Simulation summary

SiH2Me2 adsorbed on α-cristobalite SiO2(101) with 4.9 single silanols per nm², coverage 0.61 per nm², intact by ωB97M-V//r2SCAN+rVV10 (remark: the same calculation in r2SCAN+rVV10 missed its lab check) => adsorption energy (negative if bound) -0.40 eV